DFT results

compound, space group, case, theory, result
Al1 Rh4 Ti1 Zn2, No. 123, "(001) slab, top layer a half-occupied layer of ZnAl, then 2 Rh", r²SCAN, outer atoms move out from slab middle (Zn) -0.07 Å; outer atoms move out from slab middle (Al) -0.35 Å
S2 Zr9, No. 141, "(110) slab, top layer 2 Zr, then 2 Zr", r²SCAN, outer atoms move out from slab middle (Zr) -0.31 Å
Ga3 Pt5, No. 65, "(221) slab, top layer PtGa, then Pt3Ga", r²SCAN, outer atoms move out from slab middle (Ga) -0.01 Å; outer atoms move out from slab middle (Pt) -0.20 Å
double perovskite Ca2CrSbO6, -, "(10-1) slab, top layer 2 O, then O", r²SCAN+U, outer atoms move out from slab middle (O) -0.18 Å
LiHSO4, P21/c, "(100) surface, ending in H over O and S", r²SCAN+rVV10, outer atoms move out from slab middle (H) -0.01 Å
Ag1 Cu2 Sb1 Te4, No. 121, "(101) slab, top layer a half-occupied layer of Ag, then Te", r²SCAN+rVV10, outer atoms move out from slab middle (Ag) -1.61 Å
LiClO4·3H2O, No. 186, "(10-10) slab, top layer a half-occupied layer of Li, then 2 H", r²SCAN+rVV10, outer atoms move out from slab middle (Li) -1.43 Å
S8 V5, No. 12, "(11-1) slab, top layer S, then S and V", r²SCAN, outer atoms move out from slab middle (S) 0.07 Å
Ba1 Co3 O6, No. 12, "(001) slab, top layer a half-occupied layer of Ba, then 3 O", r²SCAN+U, outer atoms move out from slab middle (Ba) -0.36 Å
ScMg2Ag, F-43m, "(100) surface, ending in half a plane of ScMg over MgAg", r²SCAN, outer atoms move out from slab middle (Sc) -0.59 Å; outer atoms move out from slab middle (Mg) -0.51 Å
Si1 Zr8, No. 139, "(110) slab, top layer 2 Zr, then Zr", r²SCAN, outer atoms move out from slab middle (Zr) -0.12 Å
beta-CaCr2O4, -, "(101) slab, top layer O, then O and Cr", r²SCAN+U, outer atoms move out from slab middle (O) -0.22 Å